cubic AlAs(110)/tetragonal ZnF2(100) / r2SCAN+rVV10 / separation work 1.48 J/m² / shortest interfacial contact distance 1.76 Å / dipole-induced potential shift at the interface 0.09 eV
Ru(0001)/TiC(110) stack / r2SCAN+rVV10 / metal–substrate distance 1.41 Å
Rh(001)/B2O3(01−11) stack / r2SCAN+rVV10 / metal–substrate distance 2.06 Å
ZrZn on CdSe(10-10) / r2SCAN with HSE06 band edges (remark: this method failed its lab check) / n-type SBH -0.04 eV / p-type SBH 1.45 eV
amorphous SiO2/largely crystalline HfO2 with an oxide layer of 50% Dy and 50% La / r2SCAN with HSE06's opening (remark: a learned potential made the glass; 4f levels left out) / computed band gap Eg of the slab 4.992 eV
crystalline MoNbN2/HfSiO4 interface / r2SCAN with HSE06 band edges (remark: a learned potential made the glass; doubtful) / p-type SBH 4.657 eV
Ga(010) on Sc2O3(110) (bixbyite structure) / r2SCAN+rVV10 with HSE06 band edges / n-type SBH 2.15 eV
Pd(111) on Al2SiO5(101) (andalusite structure) / r2SCAN+rVV10 / metal–substrate distance 1.81 Å
rhombohedral LiNbO3(11-20)/TiO2(100) [P4_2/mnm] / r2SCAN+rVV10 / separation work 2.30 J/m² / shortest interfacial contact distance 1.82 Å / dipole-induced potential shift at the interface -0.34 eV
V3Ba on amorphous SiO2 / r2SCAN (remark: a learned potential made the glass) / effective work function of the metal on the dielectric 2.690 eV / electrode work function (WF) after interface cleavage 2.234 eV
Pm-3m TiTc(100) on Fm-3m LaTe(100) / r2SCAN+rVV10 / separation work 2.46 J/m² / shortest interfacial contact distance 2.37 Å / ΔΦ (film relative to the substrate) 1.46 eV
cubic Lu2O3(110)/fluorite-type NiSi2(110) / r2SCAN+rVV10 (remark: this method missed its lab check) / film material's bulk k-value (static, out-of-plane) 11.8 / bulk ε∞ of the film material along the surface normal 3.94
tetragonal HfSiS(001)/cubic BeSe(110) / r2SCAN+rVV10 (remark: this method failed a lab check: work of separation) / separation work 0.54 J/m²
In0.6875Al0.125Ga0.1875As/GaSb, (001) orientation, at the in-plane lattice constant of GaSb / HSE06+SOC / conduction band offset ΔEc (positive if lower in the first layer) 0.713 eV / valence band offset ΔEv (positive if lower in the second layer) -0.525 eV / computed band gap of the first layer 0.401 eV / computed band gap of the second layer 0.589 eV
Pm-3m YbHg(110) on P6/mmm HfB2(10-11) / r2SCAN+rVV10 / separation work 2.37 J/m² / shortest interfacial contact distance 2.47 Å / ΔΦ (film relative to the substrate) -0.92 eV
cubic ScAl3(110)/tetragonal CdSnP2(110) / r2SCAN+rVV10 (remark: this method failed a lab check: work of separation) / separation work 1.78 J/m²
TaV2 on AlN(000-1) / r2SCAN / interface energy 2.30 J/m²
hexagonal WSe2(0001)/monoclinic ZrS3(001) / r2SCAN+rVV10 with HSE06 band edges / valence band offset ΔEv (positive if lower in the substrate) 1.50 eV / conduction band offset ΔEc (positive if lower in the substrate) 0.95 eV
Sm on top of AlGaN2(0001) / r2SCAN with HSE06 band edges (remark: this method failed its lab check; 4f levels left out) / n-type SBH 0.31 eV / p-type SBH 3.88 eV
tetragonal CdGeAs2(110)/tetragonal InGaP2(112) [zincblende (110)] / r2SCAN+rVV10 with dielectric-dependent hybrid r2SCAN band edges (remark: not checked against measurements) / valence band offset ΔEv (positive if lower in the substrate) 0.43 eV / conduction band offset ΔEc (positive if lower in the substrate) -1.01 eV
crystalline HfWC2/Al2O3 interface / r2SCAN (remark: a learned potential made the glass) / electrode work function (WF) after interface cleavage 3.505 eV / work of separation W_sep without relaxation 1.524 J/m²
interfacial Pt_Ti in Ti5Si3(0001)/Si(111), 1.95×10¹⁴ cm⁻² / r2SCAN (remark: another sort of site lies lower; the contact is strongly strained; a lone dopant may differ; an idealized interface; this method failed its lab check) / energy to transfer the dopant from the Ti5Si3 interior to the interface -1.15 eV
P6422 TaSi2(10-11) on I41/a NbO2(101) / r2SCAN+rVV10 with HSE06 band edges (remark: this method failed a lab check: a barrier's change between two metals on one substrate) / n-type SBH 0.40 eV / p-type SBH 1.12 eV
amorphous Si0.8Ta0.2O1.8N0.2 on GaN / r2SCAN with hybrid band edges (remark: a learned potential made the glass; this method failed a lab check: barrier for electrons) / conduction-band offset ΔEc (barrier for electrons) 2.796 eV